[r2SCAN] half-Heusler TmNiBi: density = 11.22 g/cm³, energy above competing phases = -65 meV/atom
[r2SCAN] TaNiPt (space group #107): density = 16.48 g/cm³, cohesive energy = 6.68 eV/atom, states at Fermi level = 0.41 per eV per atom
[r2SCAN] MgAu3 (space group #139): density = 14.79 g/cm³, cohesive energy = 3.40 eV/atom, states at Fermi level = 0.24 per eV per atom
[r2SCAN+rVV10] platinum dioxide (PtO2) (space group #60): density = 11.83 g/cm³, energy above competing phases = 28 meV/atom, cohesive energy = 4.58 eV/atom; vs experiment: PtO2 (phase not stated): density = 10200 kg/m³, or 10.2 g/cm³ (298 K)
[r2SCAN+rVV10] CaAl2Si2-type BaMg2As2 (space group #164): density = 4.18 g/cm³, energy above competing phases = -126 meV/atom, cohesive energy = 3.55 eV/atom
[r2SCAN] BaCaCuMnO5 (space group #129): density = 5.62 g/cm³, cohesive energy = 5.10 eV/atom
[r2SCAN+U+rVV10] K2NiCoCl6 (space group #14): density = 3.06 g/cm³, energy above competing phases = 28 meV/atom
[r2SCAN] RbAg4As2 (space group #194): density = 6.78 g/cm³, energy above competing phases = 74 meV/atom, cohesive energy = 2.70 eV/atom, states at Fermi level = 0.25 per eV per atom
[r2SCAN+U] NiZrF6 (space group R-3): density = 3.82 g/cm³, energy above competing phases = 19 meV/atom
[r2SCAN] ZrFe6Sn6 (space group #191): density = 8.50 g/cm³, energy above competing phases = 59 meV/atom, cohesive energy = 4.14 eV/atom, states at Fermi level = 0.23 per eV per atom
[PBE] palmierite-type barium orthovanadate: density = 5.03 g/cm³, energy above competing phases = -112 meV/atom, cohesive energy = 6.08 eV/atom; vs experiment: density = 5.14 g/cm³
[r2SCAN] LiReF8 (space group P4/nnc): density = 4.75 g/cm³, energy above competing phases = 86 meV/atom, cohesive energy = 3.96 eV/atom
[r2SCAN] KAlSCl2 (space group Ima2): density = 1.98 g/cm³, energy above competing phases = 54 meV/atom, cohesive energy = 3.78 eV/atom
[r2SCAN+rVV10] SiPN3 (space group #4): density = 3.02 g/cm³, energy above competing phases = 7 meV/atom, cohesive energy = 5.42 eV/atom
[r2SCAN] titanium aluminide (TiAl) (space group #51): density = 3.84 g/cm³, energy above competing phases = 26 meV/atom, cohesive energy = 4.56 eV/atom, states at Fermi level = 0.47 per eV per atom; vs experiment: TiAl (L1_0, P4/mmm): cohesive energy = 4.51 eV per atom; TiAl (P4/mmm): density = 3.91 g/cm³
[r2SCAN] magnesium tetraphosphide (MgP4) (space group #14): density = 2.50 g/cm³, energy above competing phases = -109 meV/atom, cohesive energy = 3.45 eV/atom; vs experiment: MgP4 (CdP4 type, P21/c): density = 2.56 g/cm³ (powder, directly measured density)